Computed values

formula; system; functional; remark; Φ_coated − Φ_uncoated [eV]
clean Ag(111); ordered monolayer of the phosphonic acid C12H27O3P (R-PO(OH)2 → RPO3H* + ½ H2, R = dodecyl), coverage 3.97 molecules nm⁻², 2 per surface cell; BEEF-vdW on rev-vdW-DF2 geometries; "this kind of calculation missed its lab check; such changes were mostly too negative"; -0.35